1. HfO₆Pb₂Ti [#123]: GGA-PBEsol hole mass (harmonic mean over directions) 0.423 m_e
2. InBSb2 [P3m1]: r²SCAN volume 26.0 Å³/atom